First-principles data

formula, space group, case, method, remark, phonon frequency at 50% thermal conductivity accumulation [THz], MFP below which phonons contribute 50% of the lattice thermal conductivity [nm]
α-Ge, -, "H interstitial, defect charge -1, conc. 1E20 cm-3, temp. 300 K, relaxation-time approx., w/o free-carrier scattering", r2SCAN + T-matrix and Boltzmann transport, this method missed its lab check on dopants that give free carriers, 1.2, 630
zinc blende SiC, -, "Ge substitutional on Si, uncharged defects at 1E20/cm3, 300 K, relaxation-time approx.", HSE06 (partly with r2SCAN force constants) + T-matrix and Boltzmann transport, the same calculation in r2SCAN missed its lab check; may not be converged in the phonon mesh, 3.0, 960
zinc blende InP, F-43m, "Mg substitutional on In, defect charge -1, conc. 1E20 cm-3, temp. 300 K, relaxation-time approx., w/o free-carrier scattering", r2SCAN + T-matrix and Boltzmann transport, this method missed its lab check on dopants that give free carriers; the defect's scattering is probably a little low; the change in the bonds probably reaches beyond the atoms calculated, 1.3, 500
wurtzite GaN, P63mc, "Sc on Ga's site, neutral, 1e20 defects/cm³, 300 K, relaxation-time approximation", HSE06 (partly with r2SCAN force constants) + T-matrix and Boltzmann transport, "the same calculation in r2SCAN missed its lab check; from a small supercell, whose images affect the defect strongly", 2.8, 420
ZnInGaO4, R3m, "vacancy on O's site, ordered model, (3 Ga + 1 Zn)-coordinated O site, neutral, 1e20 defects/cm³, 300 K, relaxation-time approximation", PBEsol (partly with r2SCAN force constants) + T-matrix and Boltzmann transport, "the same calculation in r2SCAN missed its lab check; the real, disordered material conducts heat much less well; a lower structure may have been missed; this charge state may not be the stable one", 1.4, 240
beta-Ga2O3, C2/m, "Fe interstitial, charge state +1, 3 unpaired electrons, free-carrier scattering neglected, defect concentration 1 × 10²⁰ cm⁻³, T = 300 K, RTA", r2SCAN + T-matrix and Boltzmann transport, "this method missed its lab check on dopants that give free carriers; the defect's scattering is probably a little low; leaves out scattering by the defect's spin or reorientation; rough, as an atom is too loosely held to be harmonic", 2.2, 59
wurtzite AlN, P63mc, "vacancy on Al's site, charge -3, no free-carrier scattering, 1e20 defects/cm³, 300 K, relaxation-time approximation", HSE06 (partly with r2SCAN force constants) + T-matrix and Boltzmann transport, the same calculation in r2SCAN missed its lab check on dopants that give free carriers; the defect's scattering is probably a little low; a lower structure may have been missed; this charge state may not be the stable one, 3.1, 430
zinc blende GaAs, F-43m, "I substitutional on As, defect charge +2, conc. 1E20 cm-3, temp. 300 K, relaxation-time approx., w/o free-carrier scattering", PBEsol (partly with r2SCAN force constants) + T-matrix and Boltzmann transport, the same calculation in r2SCAN missed its lab check on dopants that give free carriers; the defect's scattering is probably a little low, 1.2, 280
diamond cubic Si, -, "Cu interstitial, defect charge +1, conc. 1E20 cm-3, temp. 300 K, relaxation-time approx., w/o free-carrier scattering", PBEsol (partly with r2SCAN force constants) + T-matrix and Boltzmann transport, the same calculation in r2SCAN missed its lab check on dopants that give free carriers, 2.3, 280
zinc blende GaP, -, "Mg interstitial, defect charge +2, conc. 1E20 cm-3, temp. 300 K, relaxation-time approx., w/o free-carrier scattering", PBEsol (partly with r2SCAN force constants) + T-matrix and Boltzmann transport, the same calculation in r2SCAN missed its lab check on dopants that give free carriers; the defect's scattering is probably a little low, 1.6, 730
C, Fd-3m, "substitutional Al impurity, defect charge -1, conc. 1E20 cm-3, temp. 300 K, relaxation-time approx., w/o free-carrier scattering", PBEsol (partly with r2SCAN force constants) + T-matrix and Boltzmann transport, the same calculation in r2SCAN missed its lab check on dopants that give free carriers, 5.8, 1400
wurtzite ZnO, -, "Na substitutional on Zn, defect charge -1, conc. 1E20 cm-3, temp. 300 K, relaxation-time approx., w/o free-carrier scattering", r2SCAN + T-matrix and Boltzmann transport, this method missed its lab check on dopants that give free carriers; the defect's scattering is probably a little low, 2.1, 110
zinc blende GeSi, F-43m, "Fe substitutional on Ge, BTE-RTA at 300 K, ordered configuration, neutral defect density 1 × 10^20 cm^-3", PBEsol (partly with r2SCAN force constants) + T-matrix and Boltzmann transport, "the same calculation in r2SCAN missed its lab check; from a small supercell, whose images affect the defect strongly; the real, disordered material conducts heat much less well", 1.6, 810
alpha-Al2O3, R-3c, "Mn on Al's site, charge -1, 5 unpaired electrons, no free-carrier scattering, 1e20 defects/cm³, 300 K, relaxation-time approximation", r2SCAN + T-matrix and Boltzmann transport, this method missed its lab check on dopants that give free carriers; the defect's scattering is probably a little low; leaves out scattering by the defect's spin or reorientation, 4.2, 50
c-In2O3, -, "Mg substitutional on In, In site with C2 symmetry, charge state -1, free-carrier scattering neglected, defect concentration 1 × 10²⁰ cm⁻³, at 300 K, within the RTA", r2SCAN + T-matrix and Boltzmann transport, this method missed its lab check on dopants that give free carriers; the defect's scattering is probably a little low, 1.5, 120
rutile SnO2, -, "Al substitutional on Sn, defect charge -1, conc. 1E20 cm-3, temp. 300 K, relaxation-time approx., w/o free-carrier scattering", r2SCAN + T-matrix and Boltzmann transport, this method missed its lab check on dopants that give free carriers; the defect's scattering is probably a little low, 2.7, 84